When an O atom (bonded to 1 In and 2 Ga; 3.17 Å from the defect) at interstitial H (charge +1; as a hydroxyl; nearest metals Zn at 2.5 Å, Zn at 2.5 Å, In at 2.8 Å, Zn at 3.4 Å and In at 3.5 Å) in amorphous InGaZnO4 of low density (5.53 g/cm³) is calculated with HSE06 on r²SCAN geometries (remark: such values missed their lab check; a learned potential made the glass), the ¹⁷O quadrupole coupling C_Q (eQV_zz/h) is 3.33 MHz.